Calculated properties

Al4PAs2Sb (I-42m); DFT (r2SCAN); volume: 23.8 Å³/atom
ordered Ge0.5Si0.5S2 (I-4), uniaxial ε_[001] = +3%, ε⊥ = 0; DFT-PBE; calculated smallest direct gap: 2.442 eV